Computed values

RbBF4 [Pnma] by r²SCAN -> G 7 GPa, Young's modulus (Y) 19 GPa
Cr₂TiN₂ [C2/m, no. 12] by r²SCAN -> G 130 GPa, Young's modulus (Y) 316 GPa
Cr₃MnB₈ [R3̄m, no. 166] by r²SCAN -> G 229.5 GPa, Young's modulus (Y) 528 GPa
Sr2MgP2 [Cmc21] by r²SCAN+rVV10 -> G 31 GPa, Young's modulus (Y) 78 GPa
P2O5 [Pnma] by r²SCAN+rVV10 -> G 30 GPa, Young's modulus (Y) 75 GPa; vs measured: P2O5 (amorphous): shear modulus 12.1 GPa, Young's modulus 31.1 GPa
Fe₂SiO₄(PO₄) [Pmma, no. 51] by r²SCAN+U -> G 62 GPa, Young's modulus (Y) 156 GPa
Co3NiPt5 [Cmcm] by r²SCAN -> G 101 GPa, Young's modulus (Y) 265 GPa
Ho₂Cr₂O₇ [I4₁/a, no. 88] by r²SCAN+U -> G 102 GPa, Young's modulus (Y) 264 GPa
CsRb₅Te₃ [Pnma, no. 62] by GGA-PBEsol -> G 5 GPa, Young's modulus (Y) 13 GPa
SmFe₁₀Al₂ [Immm, no. 71] by r²SCAN -> G 70 GPa, Young's modulus (Y) 176 GPa
TiCr₃Al₂ [P3̄m1, no. 164] by r²SCAN -> G 70 GPa, Young's modulus (Y) 172 GPa
SrCaAu₂As₂ [P6₃/mmc, no. 194] by r²SCAN -> G 33 GPa, Young's modulus (Y) 85 GPa